Computed values

Ag3 Ga2 Se6 Tl1 (#12) | r²SCAN | mean bond length between the Tl site and its 6 nearest neighbours 2.925 angstrom